Calculated properties

* PtNiGeSi (space group Pm), neutral Ni-on-Ge antisite (8-fold site), 32-atom cell, from the pure elements: MACE-MPA-0 (machine-learned potential) formation energy 0.84 eV
* CuAlSiSe4 (space group #82), neutral Cu on the Si site (Cu_Si), 35-site supercell, all Δμ = 0 relative to the elemental phases: DFT (PBE) formation energy 1.97 eV
* SnGe9Si2 (space group P3m1), neutral Sn-on-Si antisite (site 1 of 2), 36-atom cell, from the pure elements: SCAN (remark: doubtful: it includes the strain energy of another functional's geometry) formation energy 0.04 eV
* β-divanadium pentoxide, neutral O interstitial (O_i), 28-atom simulation cell, O-rich chemical potentials: PBE+D3(BJ) formation energy 0.98 eV